junction between Ge$_{1-x}$Sn$_{x}$ (x = 0.09375) and Si$_{1-x}$Ge$_{x}$ (x = 0.75) on Ge(001) / HSE06 + spin-orbit coupling / E$_{c}$(Si$_{0.25}$Ge$_{0.75}$) - E$_{c}$(Ge$_{0.90625}$Sn$_{0.09375}$) -0.0208 eV / E$_{v}$(Ge$_{0.90625}$Sn$_{0.09375}$) - E$_{v}$(Si$_{0.25}$Ge$_{0.75}$) 0.349 eV / theoretical E$_{g}$(Ge$_{0.90625}$Sn$_{0.09375}$) 0.459 eV / theoretical E$_{g}$(Si$_{0.25}$Ge$_{0.75}$) 0.788 eV